Simulation summary

Q: What does r²SCAN ΔSCF on r²SCAN+rVV10 geometries give for a surface In atom (bonded to 6 O; 1.1 Å below the surface's top heavy atom; one of 3 alike) of (111)-oriented bixbyite In2O3 with a bare surface (remark: its calibration, in a metal, may not carry over)?
A: The E_B(In 3d5/2) (E_vac = 0, calibrated to one experimental line) is 449.18 eV.

Task: estimate the r²SCAN+rVV10//rev-vdW-DF2 result for adsorbed CH3CH2O on Rh(111) with preadsorbed Cl at 6.0 atoms/nm² (simulation cell of 1.01 nm² in the surface plane) (remark: the same calculation in rev-vdW-DF2 missed its lab check on clean surfaces; the slab's lower magnetic state isn't used).
Answer: formation energy relative to CH4(g), H2O(g) and H2(g) 1.63 eV and adsorption energy relative to that on the clean surface (positive = destabilized) 0.44 eV

Task: estimate the ωB97M-V/C-PCM//B3LYP-D4 result for Ge(SiH3)F2-H + OH⁻ (aqueous Ge-H cleavage, SiGe cluster model) (with 3 extra explicit water molecules and 1 M etchant, via an associative route) (remark: this method missed its lab check; no saddle was found, so a constrained structure stands in for it).
Answer: G_rel of the Ge–O bond-forming, H-transfer transition state TS1 (25 °C, zero at separated reactants) 36.3 kJ mol⁻¹ and ΔG_TS2 relative to the free reactants (Ge-H breaking, T = 25 °C) 70.3 kJ mol⁻¹

Q: What does r²SCAN+rVV10//rev-vdW-DF2 give for the reaction CHCCHCHCC* → CCCHCHCC* + H* on Mo(111) (remark: not checked against measurements)?
A: The reaction energy with each species adsorbed separately is -0.27 eV.